Calculated properties

According to HSE06, a pair made of O-site C and Hf-site Ta (CO–TaHf) in monoclinic hafnium(IV) oxide (space group P2₁/c) (charge -2, spin 1/2, on the O site with 4 Hf at a mean 2.20 Å, about C1 symmetry, nucleus: Ta with 1 C at 2.03 Å and 6 O at 2.08 to 2.28 Å, part of the defect and with the most spin) (remark: transition-metal guests' couplings missed their lab check; much of the isotropic part may be the PAW potential's error; the PAW potential made test molecules' isotropic parts too large; the orbital term is left out, and may be large; the isotropic part lacks core polarization; in a test radical the isotropic part was over 25% off the all-electron value) has an isotropic part a_iso of the ¹⁸¹Ta hyperfine tensor of -429 MHz.